formula	space group	system	functional	result
cubic BaO3Zr	Pm-3m	ε_[001] = +1.5%, uniaxial	DFT (PBEsol)	electron band mass 0.48 mₑ
AlAs2B	Cm	ε_biax = +1% in the (001) plane	PET-MAD-S 1.6 (machine-learned potential)	V/N 19.6 Å³/atom